r2SCAN predicts that Ir self-diffusion along the Σ5 (210)[001] symmetrical tilt grain boundary in face-centred cubic Ir (remark: this method missed its lab check) has a diffusion barrier of the Ir vacancy along [001] of 1.34 eV, a diffusion barrier of the Ir vacancy along [1$\bar{2}$0] of 1.61 eV, an Ir self-interstitial E$_m$ ∥ [001] of 1.10 eV and an Ir self-interstitial E$_m$ ∥ [1$\bar{2}$0] of 1.54 eV.